Simulation summary

W(CO)6/α-cristobalite SiO2(101), single-silanol density 4.9 nm⁻² (molecularly adsorbed at 0.61 per nm²) was studied in RPBE-D3//r2SCAN+rVV10 (remark: the same calculation in r2SCAN+rVV10 missed its lab check), where its adsorption energy, defined as E(adsorbate/surface) − E(surface) − E(free adsorbate) equals -0.48 eV. Within rev-vdW-DF2//r2SCAN+rVV10, SiH3(NiPr2)/Si(100)-p(2×2), clean surface with buckled dimers (molecularly adsorbed at 0.85 per nm²) (remark: the same calculation in r2SCAN+rVV10 missed its lab check; at best metastable, as a reacted form is lower in r2SCAN+rVV10) is found to have an adsorption energy, defined as E(adsorbate/surface) − E(surface) − E(free adsorbate) of -1.06 eV. Within r2SCAN+rVV10, Si(OEt)4 adsorbed on fluorinated monoclinic HfO2(001), with 7.6 bridging F per nm² (coverage 0.95 per nm², intact) (remark: not checked against measurements; one of several forms of this termination; the surface is metastable, as it has a lower form; at best metastable, as a reacted form is lower in r2SCAN+rVV10) is found to have an adsorption energy, defined as E(adsorbate/surface) − E(surface) − E(free adsorbate) of -2.06 eV. Within HSE06-D3//r2SCAN+rVV10, tBuNH2 adsorbed on amorphous Al2O3 with 7.2 OH per nm² (coverage 0.90 per nm², intact) (remark: not checked against measurements; one small patch, and a learned potential made the glass; the surface is metastable, as it has a lower form) is found to have an adsorption energy, defined as E(adsorbate/surface) − E(surface) − E(free adsorbate) of -1.46 eV. Within rev-vdW-DF2, CO adsorbed on Mo(111) (remark: this method missed its lab check) is found to have an energy of adsorption (negative = exothermic) of -2.03 eV and a reaction energy to form it from the gases CH4, H2O and H2 of 0.72 eV.